Calculated properties

Calculations on a platinum vacancy (V_{Pt}) in BaLa2PtO5 (P4/mbm) with DD-RSH-CAM yield a transition level ε(-2/0) measured from the VBM of 1.20 eV and a transition level ε(-2/0) measured down from the CBM of 3.39 eV.
Calculations on N on In's site in InAlN2 (I-42d) with DD-RSH-CAM yield a transition level ε(+1/+2) measured from the VBM of 0.61 eV, a transition level ε(+1/+2) measured down from the CBM of 2.29 eV, a transition level ε(0/+1) measured from the VBM of 1.75 eV, a transition level ε(0/+1) measured down from the CBM of 1.16 eV, a transition level ε(-1/0) measured from the VBM of 2.49 eV and a transition level ε(-1/0) measured down from the CBM of 0.42 eV.